{"formula": "β-Ga2O3", "case": "S–Al defect pair (S_O–Al_Ga)", "xc": "HSE", "metastable transition level above valence band (+3/+2) [eV]": 0.59, "metastable transition level below conduction band (+3/+2) [eV]": 3.60, "metastable transition level above valence band (+2/+1) [eV]": 2.04, "metastable transition level below conduction band (+2/+1) [eV]": 2.15, "metastable transition level above valence band (+1/0) [eV]": 1.14, "metastable transition level below conduction band (+1/0) [eV]": 3.05}
{"formula": "monoclinic HfZrO4", "sg": "Pc, No. 7", "case": "Y–Y defect pair (Y_Hf–Y_Hf), an ordered alloy", "xc": "HSE", "metastable transition level above valence band (0/-1) [eV]": 0.83, "metastable transition level below conduction band (0/-1) [eV]": 4.75, "metastable transition level above valence band (-1/-2) [eV]": 0.73, "metastable transition level below conduction band (-1/-2) [eV]": 4.85}
{"formula": "monoclinic HfO2", "sg": "P21/c", "case": "S on O's site", "xc": "HSE", "metastable transition level above valence band (+5/+4) [eV]": 0.32, "metastable transition level below conduction band (+5/+4) [eV]": 5.37, "metastable transition level above valence band (+4/+3) [eV]": 2.04, "metastable transition level below conduction band (+4/+3) [eV]": 3.64, "metastable transition level above valence band (+3/+2) [eV]": 0.88, "metastable transition level below conduction band (+3/+2) [eV]": 4.80}
{"formula": "baddeleyite (ZrO2)", "case": "vacancy–Hf defect pair (V_Zr–Hf_Zr)", "xc": "r²SCAN", "remark": "Hf_Zr–v_Zr can rearrange into a lower defect", "metastable transition level above valence band (-2/-3) [eV]": 1.29, "metastable transition level above valence band (-3/-4) [eV]": 1.05}
{"formula": "α-quartz SiO2", "sg": "P3221, No. 154", "case": "vacancy–As defect pair (V_Si–As_Si)", "xc": "HSE", "remark": "As_Si–v_Si(-1) has rearranged away from the named sites; the host may rearrange around As_Si–v_Si(-1)", "metastable transition level above valence band (-1/-2) [eV]": 5.26, "metastable transition level below conduction band (-1/-2) [eV]": 2.52}
{"formula": "sapphire (Al2O3)", "case": "Ti–C defect pair (Ti_Al–C_Al)", "xc": "r²SCAN", "remark": "C_Al–Ti_Al(-1) has rearranged away from the named sites", "metastable transition level above valence band (-1/-2) [eV]": 5.04}